First-principles data

Formula  Space group  System  Functional  Remark  Result  experimental value
orthorhombic I2 La1 O2 Sm1  No. 51  -  r2SCAN meta-GGA  -  ε_∞ (r2SCAN) 4.29  -
rhombohedral B3 Li1 Ta1  No. 166  -  r2SCAN meta-GGA  -  heat of formation -0.57 eV per atom  -
triclinic F20 Mo3 Zn1  No. 2  -  r²SCAN+U+rVV10  -  modulus of rigidity (G) 10 GPa; modulus of elasticity in tension 25 GPa  -
rhombohedral Co1 Tc3  No. 166  -  r2SCAN meta-GGA  -  heat of formation 0.03 eV per atom  -
cubic Ce1 Sb2 U1  No. 227  -  r2SCAN meta-GGA  -  magnetisation μ_0M 0.34 T; absolute spin polarisation at the Fermi level 51 %; ferromagnetic stabilization energy relative to the lowest competing magnetic order 18 meV per magnetic atom  -
cubic Al4 As10 Cs3 Ga9  No. 200  -  r²SCAN+rVV10  -  magnetization M 0.00 μB per atom  -
orthorhombic O4 Si1 Te1 Y2  No. 57  -  r²SCAN, harmonic  -  r2SCAN frequency of the lowest optical mode at Γ (negative values denote imaginary frequencies) 49 cm⁻¹; r2SCAN maximum zone-center phonon frequency without the nonanalytic correction 949 cm⁻¹; lowest r2SCAN vibrational frequency among modes that double the unit cell (negative for an imaginary mode) 42 cm⁻¹; r²SCAN minimum phonon frequency (negative if imaginary, otherwise set to 0) 0 cm⁻¹; r²SCAN maximum phonon frequency ω_max 980 cm⁻¹; r2SCAN phonon frequency averaged over all modes 360 cm⁻¹  -
type-I clathrate germanium  No. 223  (221) slab  r2SCAN meta-GGA  -  γ_surf 0.94 J m⁻²  Ge (Fd-3m): surface energy = 1.06 J/m² ({111} implied)
orthorhombic Br3 Cd1 In1  No. 63  -  the study of doping limits (r²SCAN+rVV10, against HSE06's band edges)  -  E_C − E_F at the n-type doping limit 1.30 eV  -
CuVO4  P-1  -  r²SCAN+U  -  magnetization M 0.00 μB per atom  -
EuAg23MgAl7F48  P1  -  r2SCAN meta-GGA  -  mass per unit volume 6.00 g/cm³; E_compound − E_competing phases 18 meV/atom; cohesive energy 4.06 eV per atom; DOS(E_F) 0.09 per eV per atom  -
Sr2CoAlO5  Ima2  -  r2SCAN meta-GGA  -  heat of formation -2.66 eV per atom  -
orthorhombic Ac1 Ni1 Ru1  No. 74  -  r2SCAN meta-GGA  -  heat of formation -0.05 eV per atom  -
triclinic CrTe3 (chromium tritelluride)  No. 2  -  r²SCAN+D4  -  magnetization M 0.00 μB per atom  -
orthorhombic Fe2 O5 Sr2  No. 46  -  r2SCAN meta-GGA  -  heat of formation -2.39 eV per atom  formation enthalpy = -509.6 kcal/mol (298 K)
tetragonal Bi1 Ca2 Cl1  No. 141  -  r2SCAN meta-GGA  -  heat of formation -1.64 eV per atom  -
orthorhombic Al3 In1 Sb4  No. 26  -  r2SCAN meta-GGA  -  bulk modulus 52 GPa  -
Ti2W3N6  P63/mcm  no spin  r2SCAN meta-GGA  -  mass per unit volume 10.79 g/cm³; cohesive energy 6.69 eV per atom; DOS(E_F) 0.649 per eV per atom  -
Ag6GeO4(SO4)  I41/amd  -  r2SCAN meta-GGA  -  bulk modulus 80 GPa  -
NdRuSi  P4/nmm  -  r²SCAN+rVV10  4f moments left out  magnetization M 0.00 μB per atom  -
hexagonal Na3As (sodium arsenide)  No. 194  (10-10) slab  r²SCAN+rVV10  -  ionization potential (IP) 2.78 eV  -
monoclinic B2 Ni3 Zn1  No. 12  (001) slab, slab: large  r2SCAN meta-GGA  -  H adsorption energy (r2SCAN) -0.23 eV; S adsorption energy (r2SCAN) -1.65 eV; E_ads(H) − E_ads(S) (r2SCAN) 1.42 eV  -
orthorhombic V2O5 (vanadia)  No. 44  -  r²SCAN+U  -  magnetization M 0.00 μB per atom  -
orthorhombic O5 Ti1 W1  No. 62  -  r²SCAN+U  -  bulk modulus 95 GPa  -
monoclinic Fe2 Sb1 Te3  No. 4  -  r2SCAN meta-GGA  -  max. atomic moment 2.86 Bohr magnetons; magnetisation μ_0M 0.00 T; absolute spin polarisation at the Fermi level 0.00 %; ferromagnetic stabilization energy relative to the lowest competing magnetic order -37 meV per magnetic atom  -
tetragonal La1 Mn1 Si1  No. 129  (001) slab  RPBE  -  DFT-RPBE adsorption energy E_ad of molecularly adsorbed N2 -0.30 eV  -
hexagonal Cd(OH)F (cadmium hydroxyfluoride)  No. 186  -  r²SCAN+rVV10  -  V/N 11.5 Å^3/atom  -
tetragonal Be4 Cd1 Se8 Zn3  No. 111  carriers: holes  HSE06 with spin-orbit coupling where it matters, at 300 K  -  density of states effective mass of holes calculated with the HSE06 hybrid functional 0.45 m_0  -
Li2HgAl2S5  C2221  -  r2SCAN meta-GGA  -  bulk modulus 51 GPa  -
monoclinic Hf2 K1 S4  No. 11  -  r2SCAN meta-GGA  -  magnetization M 0.00 μB per atom  -
monoclinic C2 Hf8 N8 Sr1  No. 10  -  r2SCAN meta-GGA  -  mass per unit volume 10.78 g/cm³; E_compound − E_competing phases 15 meV/atom; cohesive energy 7.33 eV per atom; DOS(E_F) 0.10 per eV per atom  -
orthorhombic BeSiN2 (beryllium silicon nitride)  No. 19  -  r2SCAN meta-GGA  -  mass per unit volume 3.13 g/cm³; E_compound − E_competing phases 38 meV/atom; cohesive energy 5.87 eV per atom  BeSiN2 (wurtzite, P63mc): density = 3.24 g/cm³ (calculated from lattice parameters, X-ray)